DFT results

r²SCAN ΔSCF on r²SCAN+rVV10 geometries gives a surface Al atom (bonded to 3 N, and to Cl of the adsorbate; level with the adsorbate-free surface's top heavy atom) beside intact adsorbed SiHCl3 on pristine AlN(10-10) (surface coverage 1.08 nm⁻²) (remark: its lab check passed, but had no case like this; partly dissociated, with a bond stretched by over 18%; its calibration, in a metal, may not carry over; at best metastable, as a reacted form is lower) a binding energy Eb of the aluminum 2p3/2 level with respect to the vacuum level of the surface without adsorbates (calibrated to one measured line) of 78.03 eV.
PBEsol ΔSCF on r²SCAN+rVV10 geometries predicts that an Al atom (bonded to O and 2 C, and to F of the surface) of intact adsorbed AlMe2(OiPr) on amorphous Al₂O₃ bearing 7.2 fluorine atoms per square nanometer (surface coverage 0.90 nm⁻²) (remark: its lab check passed, but had no case like this; one small patch, and a learned potential made the glass; the surface is metastable, as it has a lower form; its calibration, in a metal, may not carry over; a bond of the surface opens) has a binding energy Eb of the aluminum 2p3/2 level with respect to the vacuum level of the surface without adsorbates (calibrated to one measured line) of 79.72 eV.
r²SCAN ΔSCF on r²SCAN+rVV10 geometries gives an Al atom (in C2H5Al; bonded to C, and to 3 Pt of the surface) of reacted AlEt3 (split into C2H5Al (on Pt) and 2 × C2H5 (on Pt)) on pristine Pt(111) (surface coverage 0.94 nm⁻²) (remark: its lab check passed, but had no case like this; its calibration, in a metal, may not carry over; other products may be lower) an EB(Al 2p3/2) (EF = 0, calibrated to one experimental line) of 72.28 eV.
PBEsol ΔSCF on r²SCAN+rVV10 geometries predicts that an Al atom (bonded to O and 2 C, and to 2 Cu of the surface) of intact adsorbed AlMe2(OiPr) on pristine Cu(111) (surface coverage 0.67 nm⁻²) (remark: its lab check passed, but had no case like this; its calibration, in a metal, may not carry over) has an EB(Al 2p3/2) (EF = 0, calibrated to one experimental line) of 72.28 eV.